We ran r²SCAN on β-ZrSi in Cmcm and found that its plasma frequency is 3.64 eV, its rms Fermi velocity is 6.12 ×10⁵ m/s, its resistivity times mean free path is 23.8 ×10⁻¹⁶ Ω m², its lowest plasma frequency is 3.36 eV, its highest plasma frequency is 3.95 eV and its resistivity times mean free path along best axis is 21.4 ×10⁻¹⁶ Ω m². When Ba4TeAt4 in C2/m is calculated with r²SCAN+rVV10, the plasma frequency is 2.26 eV, the rms Fermi velocity is 4.35 ×10⁵ m/s, the resistivity times mean free path is 45.0 ×10⁻¹⁶ Ω m², the lowest plasma frequency is 1.41 eV, the highest plasma frequency is 2.79 eV and the resistivity times mean free path along best axis is 30.4 ×10⁻¹⁶ Ω m². When Ba4Zn3In in I4/mmm is calculated with r²SCAN, the plasma frequency is 3.62 eV, the rms Fermi velocity is 5.10 ×10⁵ m/s, the resistivity times mean free path is 20.3 ×10⁻¹⁶ Ω m², the lowest plasma frequency is 3.49 eV, the highest plasma frequency is 3.68 eV and the resistivity times mean free path along best axis is 19.5 ×10⁻¹⁶ Ω m². We ran r²SCAN+rVV10 on KI4 in P1 and found that its plasma frequency is 4.38 eV, its rms Fermi velocity is 14.6 ×10⁵ m/s, its resistivity times mean free path is 37.5 ×10⁻¹⁶ Ω m², its lowest plasma frequency is 0.10 eV, its highest plasma frequency is 6.87 eV and its resistivity times mean free path along best axis is 15.4 ×10⁻¹⁶ Ω m². We ran r²SCAN on YSc3Cu4 in P4/mmm and found that its plasma frequency is 4.79 eV, its rms Fermi velocity is 5.01 ×10⁵ m/s, its resistivity times mean free path is 11.2 ×10⁻¹⁶ Ω m², its lowest plasma frequency is 4.54 eV, its highest plasma frequency is 4.90 eV and its resistivity times mean free path along best axis is 11.0 ×10⁻¹⁶ Ω m². When Ba2CuGa3 in Pmm2 is calculated with r²SCAN, the plasma frequency is 3.29 eV, the rms Fermi velocity is 4.81 ×10⁵ m/s, the resistivity times mean free path is 25.6 ×10⁻¹⁶ Ω m², the lowest plasma frequency is 1.69 eV, the highest plasma frequency is 3.91 eV and the resistivity times mean free path along best axis is 19.9 ×10⁻¹⁶ Ω m². When La6BiTe5 in C2/m is calculated with r²SCAN+rVV10, the plasma frequency is 4.07 eV, the rms Fermi velocity is 5.88 ×10⁵ m/s, the resistivity times mean free path is 18.2 ×10⁻¹⁶ Ω m², the lowest plasma frequency is 3.95 eV, the highest plasma frequency is 4.20 eV and the resistivity times mean free path along best axis is 17.5 ×10⁻¹⁶ Ω m². We ran r²SCAN on TiPd3Zn2 in P4/mmm and found that its plasma frequency is 4.70 eV, its rms Fermi velocity is 5.78 ×10⁵ m/s, its resistivity times mean free path is 14.1 ×10⁻¹⁶ Ω m², its lowest plasma frequency is 4.47 eV, its highest plasma frequency is 5.14 eV and its resistivity times mean free path along best axis is 13.9 ×10⁻¹⁶ Ω m². When Ta6NbRu5 in Immm is calculated with r²SCAN, the plasma frequency is 3.69 eV, the rms Fermi velocity is 3.49 ×10⁵ m/s, the resistivity times mean free path is 13.6 ×10⁻¹⁶ Ω m², the lowest plasma frequency is 3.12 eV, the highest plasma frequency is 4.46 eV and the resistivity times mean free path along best axis is 9.12 ×10⁻¹⁶ Ω m². When Rh2FeSn in Fm-3m is calculated with r²SCAN, the plasma frequency is 1.20 eV, the rms Fermi velocity is 1.37 ×10⁵ m/s and the resistivity times mean free path is 53.2 ×10⁻¹⁶ Ω m². We ran r²SCAN on Rh2PdAl8 in P-1 and found that its plasma frequency is 4.85 eV, its rms Fermi velocity is 6.59 ×10⁵ m/s, its resistivity times mean free path is 14.5 ×10⁻¹⁶ Ω m², its lowest plasma frequency is 3.76 eV, its highest plasma frequency is 5.38 eV and its resistivity times mean free path along best axis is 11.5 ×10⁻¹⁶ Ω m². We ran r²SCAN on La4CuSn8 in Pmm2 and found that its plasma frequency is 3.53 eV, its rms Fermi velocity is 5.54 ×10⁵ m/s, its resistivity times mean free path is 24.6 ×10⁻¹⁶ Ω m², its lowest plasma frequency is 1.58 eV, its highest plasma frequency is 4.47 eV and its resistivity times mean free path along best axis is 15.8 ×10⁻¹⁶ Ω m². When Li5URh6 in Cmmm is calculated with r²SCAN, the plasma frequency is 4.76 eV, the rms Fermi velocity is 4.96 ×10⁵ m/s, the resistivity times mean free path is 11.1 ×10⁻¹⁶ Ω m², the lowest plasma frequency is 4.72 eV, the highest plasma frequency is 4.80 eV and the resistivity times mean free path along best axis is 11.0 ×10⁻¹⁶ Ω m². We ran r²SCAN on BaPd8P4 in I4/m and found that its plasma frequency is 3.27 eV, its rms Fermi velocity is 4.15 ×10⁵ m/s, its resistivity times mean free path is 20.9 ×10⁻¹⁶ Ω m², its lowest plasma frequency is 3.19 eV, its highest plasma frequency is 3.42 eV and its resistivity times mean free path along best axis is 19.2 ×10⁻¹⁶ Ω m². When TiIr in Pm-3m is calculated with r²SCAN, the plasma frequency is 5.40 eV, the rms Fermi velocity is 4.20 ×10⁵ m/s, the resistivity times mean free path is 7.59 ×10⁻¹⁶ Ω m² and the spin polarisation of current is 54 %. We ran r²SCAN on MnPtCuGa in F-43m and found that its plasma frequency is 7.04 eV, its rms Fermi velocity is 8.52 ×10⁵ m/s, its resistivity times mean free path is 8.92 ×10⁻¹⁶ Ω m² and its spin polarisation of current is 40 %. When CoNi3P2 in Ibam is calculated with r²SCAN, the plasma frequency is 3.68 eV, the rms Fermi velocity is 3.43 ×10⁵ m/s, the resistivity times mean free path is 13.9 ×10⁻¹⁶ Ω m², the lowest plasma frequency is 2.29 eV, the highest plasma frequency is 4.22 eV and the resistivity times mean free path along best axis is 11.0 ×10⁻¹⁶ Ω m². We ran r²SCAN on SrAl3 in P6_3/mmc and found that its plasma frequency is 3.99 eV, its rms Fermi velocity is 5.60 ×10⁵ m/s, its resistivity times mean free path is 18.9 ×10⁻¹⁶ Ω m², its lowest plasma frequency is 3.87 eV, its highest plasma frequency is 4.22 eV and its resistivity times mean free path along best axis is 18.8 ×10⁻¹⁶ Ω m². When PrAuPb in P6_3/mmc is calculated with r²SCAN, the plasma frequency is 2.44 eV, the rms Fermi velocity is 4.45 ×10⁵ m/s, the resistivity times mean free path is 41.3 ×10⁻¹⁶ Ω m², the lowest plasma frequency is 1.70 eV, the highest plasma frequency is 2.74 eV and the resistivity times mean free path along best axis is 34.9 ×10⁻¹⁶ Ω m². We ran r²SCAN on Sc4Pd2CuAu in R-3m and found that its plasma frequency is 5.37 eV, its rms Fermi velocity is 5.46 ×10⁵ m/s, its resistivity times mean free path is 9.90 ×10⁻¹⁶ Ω m², its lowest plasma frequency is 5.34 eV, its highest plasma frequency is 5.44 eV and its resistivity times mean free path along best axis is 9.73 ×10⁻¹⁶ Ω m². We ran r²SCAN on Ti4ZnGeC2 in P-6m2 and found that its plasma frequency is 3.52 eV, its rms Fermi velocity is 4.14 ×10⁵ m/s, its resistivity times mean free path is 17.6 ×10⁻¹⁶ Ω m², its lowest plasma frequency is 1.55 eV, its highest plasma frequency is 4.17 eV and its resistivity times mean free path along best axis is 13.0 ×10⁻¹⁶ Ω m². We ran r²SCAN+U on Ti3NbO8 in P2/m and found that its plasma frequency is 2.02 eV, its rms Fermi velocity is 2.23 ×10⁵ m/s, its resistivity times mean free path is 31.4 ×10⁻¹⁶ Ω m², its lowest plasma frequency is 1.22 eV, its highest plasma frequency is 2.88 eV and its resistivity times mean free path along best axis is 17.3 ×10⁻¹⁶ Ω m². We ran r²SCAN+rVV10 on La6SiBi2Te3 in C2/m and found that its plasma frequency is 3.08 eV, its rms Fermi velocity is 5.77 ×10⁵ m/s, its resistivity times mean free path is 30.6 ×10⁻¹⁶ Ω m², its lowest plasma frequency is 2.94 eV, its highest plasma frequency is 3.24 eV and its resistivity times mean free path along best axis is 28.3 ×10⁻¹⁶ Ω m². When Sc8IrGa2 in C2/m is calculated with r²SCAN, the plasma frequency is 1.30 eV, the rms Fermi velocity is 1.75 ×10⁵ m/s, the resistivity times mean free path is 56.1 ×10⁻¹⁶ Ω m², the lowest plasma frequency is 0.90 eV, the highest plasma frequency is 1.55 eV and the resistivity times mean free path along best axis is 40.5 ×10⁻¹⁶ Ω m². We ran r²SCAN on V4SnGeN2 in P-6m2 and found that its plasma frequency is 3.29 eV, its rms Fermi velocity is 2.70 ×10⁵ m/s, its resistivity times mean free path is 15.8 ×10⁻¹⁶ Ω m², its lowest plasma frequency is 1.93 eV, its highest plasma frequency is 3.79 eV and its resistivity times mean free path along best axis is 12.0 ×10⁻¹⁶ Ω m². We ran r²SCAN on Mg4In3Sn in Pmma and found that its plasma frequency is 7.11 eV, its rms Fermi velocity is 10.6 ×10⁵ m/s, its resistivity times mean free path is 11.0 ×10⁻¹⁶ Ω m², its lowest plasma frequency is 6.45 eV, its highest plasma frequency is 7.49 eV and its resistivity times mean free path along best axis is 10.3 ×10⁻¹⁶ Ω m². We ran r²SCAN+rVV10 on Ba2AuGa in R3m and found that its plasma frequency is 2.71 eV, its rms Fermi velocity is 4.18 ×10⁵ m/s, its resistivity times mean free path is 31.0 ×10⁻¹⁶ Ω m², its lowest plasma frequency is 1.88 eV, its highest plasma frequency is 3.04 eV and its resistivity times mean free path along best axis is 25.1 ×10⁻¹⁶ Ω m². When Sc3Ru2Ag in P4/mmm is calculated with r²SCAN, the plasma frequency is 4.56 eV, the rms Fermi velocity is 5.50 ×10⁵ m/s, the resistivity times mean free path is 14.0 ×10⁻¹⁶ Ω m², the lowest plasma frequency is 3.62 eV, the highest plasma frequency is 6.01 eV and the resistivity times mean free path along best axis is 8.95 ×10⁻¹⁶ Ω m². When Mg4Rh3 in I4/mmm is calculated with r²SCAN, the plasma frequency is 5.69 eV, the rms Fermi velocity is 6.78 ×10⁵ m/s, the resistivity times mean free path is 10.7 ×10⁻¹⁶ Ω m², the lowest plasma frequency is 5.50 eV, the highest plasma frequency is 5.78 eV and the resistivity times mean free path along best axis is 10.1 ×10⁻¹⁶ Ω m². We ran r²SCAN on Hf2V4Cu3C3 in C2/c and found that its plasma frequency is 2.87 eV, its rms Fermi velocity is 2.39 ×10⁵ m/s, its resistivity times mean free path is 15.3 ×10⁻¹⁶ Ω m², its lowest plasma frequency is 2.53 eV, its highest plasma frequency is 3.27 eV and its resistivity times mean free path along best axis is 12.4 ×10⁻¹⁶ Ω m². We ran r²SCAN on Mg3Pd2Ga7 in R-3m and found that its plasma frequency is 5.82 eV, its rms Fermi velocity is 8.09 ×10⁵ m/s, its resistivity times mean free path is 12.6 ×10⁻¹⁶ Ω m², its lowest plasma frequency is 4.45 eV, its highest plasma frequency is 6.39 eV and its resistivity times mean free path along best axis is 10.8 ×10⁻¹⁶ Ω m². When CrRh4Pt in Pmmm is calculated with r²SCAN, the plasma frequency is 4.68 eV, the rms Fermi velocity is 3.20 ×10⁵ m/s, the resistivity times mean free path is 7.98 ×10⁻¹⁶ Ω m², the lowest plasma frequency is 3.94 eV, the highest plasma frequency is 5.45 eV and the resistivity times mean free path along best axis is 6.49 ×10⁻¹⁶ Ω m².